Computed values

The etch step (*Ge)GeF3 + Br(g) → *Ge• + GeBrF3(g) (Br• breaking the last Ge-Ge back bond; once the site has reacted with 2 F2) on Ge(110) whose top-layer Ge atoms each carry one F (periodic surface cell, 1.36 nm² in area) was studied in transition-state theory on r2SCAN+rVV10 (remark: this method missed its lab check on barriers; semilocal DFT tends to lower or remove radicals' barriers; without the halogen atom's spin-orbit coupling), where its log10 of the gas-surface reaction rate per open site in s⁻¹ at 1 Torr and 25 °C, gas phase as the initial state equals 2.3, its log10 of the gas-surface reaction rate per open site in s⁻¹ at 1 Torr and 250 °C, gas phase as the initial state equals 3.1 and its log10 of the gas-surface reaction rate per open site in s⁻¹ at 1 Torr and 600 °C, gas phase as the initial state equals 3.5.

The reaction O-Ta(NMe2)4* + H2 → O-TaH(NMe2)3* + HNMe2 (co-reactant's ligand exchange; following O-H* + Ta(NMe2)5 → O-Ta(NMe2)4* + HNMe2; the grafted Ta is bonded to one O of the surface) on OH-terminated α-cristobalite SiO₂(101) with 4.9 OH nm⁻² as single silanols (simulation box cross-sectional area: 1.63 nm2) was studied in transition-state theory on RPBE//r2SCAN+rVV10 (remark: r2SCAN+rVV10 missed its lab check on barriers), where its common logarithm of the reaction rate in s⁻¹ per open site under 1 Torr of reactant gas at 100 °C equals -11.4, its common logarithm of the reaction rate in s⁻¹ per open site under 1 Torr of reactant gas at 200 °C equals -8.3, its common logarithm of the reaction rate in s⁻¹ per open site under 1 Torr of reactant gas at 300 °C equals -6.2 and its common logarithm of the reaction rate in s⁻¹ per open site under 1 Torr of reactant gas at 400 °C equals -4.7.

The reaction N-SiH2(NHtBu)* + NH2 → N-SiH(NHtBu)* + NH3 (hydrogen abstraction by a radical; following N-H* + SiH2(NHtBu)2 → N-SiH2(NHtBu)* + tBuNH2; the grafted Si is bonded to one NH of the surface) on β-Si₃N₄(0001) terminated with 6.0 NH₂ and 6.0 NH groups per nm² (simulation box cross-sectional area: 1.50 nm2) was studied in transition-state theory on HSE06-D3(BJ)//r2SCAN+rVV10 (remark: not checked against measurements), where its common logarithm of the reaction rate in s⁻¹ per open site under 1 Torr of reactant gas at 100 °C equals 4.7, its common logarithm of the reaction rate in s⁻¹ per open site under 1 Torr of reactant gas at 200 °C equals 4.4, its common logarithm of the reaction rate in s⁻¹ per open site under 1 Torr of reactant gas at 300 °C equals 4.2, its common logarithm of the reaction rate in s⁻¹ per open site under 1 Torr of reactant gas at 400 °C equals 4.1, its log10(k/s⁻¹) from the adsorbed state at 100 °C equals 11.4 and its log10(k/s⁻¹) from the adsorbed state at 200 °C equals 11.5.

Within transition-state theory on RPBE//r2SCAN+rVV10, the reaction Si-H* + GeBr4 → Si-GeBr3* + HBr (ligand exchange on a hydrogen-ended surface) on Si(100)-(2×1), with one H on each dimer atom (1.18 nm² cell) (remark: not checked against measurements) is found to have a common logarithm of the reaction rate in s⁻¹ per open site under 1 Torr of reactant gas at 100 °C of -30.7, a common logarithm of the reaction rate in s⁻¹ per open site under 1 Torr of reactant gas at 200 °C of -23.8, a common logarithm of the reaction rate in s⁻¹ per open site under 1 Torr of reactant gas at 300 °C of -19.4 and a common logarithm of the reaction rate in s⁻¹ per open site under 1 Torr of reactant gas at 400 °C of -16.2.